First-principles data

Crystal & Symmetry & Method & Maximum longitudinal piezoelectric stress coefficient [C m⁻²] & max. longitudinal piezo coefficient d [pC/N] & max. shear d coefficient [pC/N] & Absolute hydrostatic piezoelectric constant d$_{h}$ [pC/N] & Effective g$_{33}$ along the optimum direction [mV m/N] & Square of the maximum thickness-mode electromechanical coupling factor [%] \\
\hline
4H-ZnS & - & r²SCAN & 0.16 & 1.7 & 3.0 & 0.3 & 22.1 & 0.2 \\
Cu$_{2}$MgSnTe$_{4}$ & I$\bar{4}$2m, #121 & r²SCAN+rVV10 and r²SCAN & 0.05 & 1.0 & 2.6 & 0.0 & 8.1 & 0.0 \\
BaSrMgP$_{2}$ & Cmc2$_{1}$, #36 & r²SCAN+rVV10 and r²SCAN & 0.42 & 9.6 & 19.6 & 2.4 & 70.2 & 2.0 \\
Ti$_{2}$Fe$_{3}$As$_{2}$ & R3m, #160 & r²SCAN & 0.57 & 2.7 & 5.4 & 0.3 & 5.4 & 0.2 \\
ordered CdSiAs$_{1.5}$P$_{0.5}$ & C2, #5 & r²SCAN & 0.11 & 1.0 & 3.2 & 0.3 & 8.7 & 0.1 \\
AgAlGeS$_{4}$ & I$\bar{4}$, #82 & r²SCAN & 0.21 & 4.3 & 8.9 & 0.0 & 60.7 & 0.9 \\
La$_{3}$NiGaS$_{7}$ & P6$_{3}$, #173 & r²SCAN and HSE06 & 1.59 & 60.2 & 64.0 & 15.7 & 227 & 20.1 \\
YAl$_{2}$N$_{3}$ & Cmc2$_{1}$, #36 & r²SCAN & 1.65 & 8.8 & 11.7 & 0.1 & 53.0 & 6.0 \\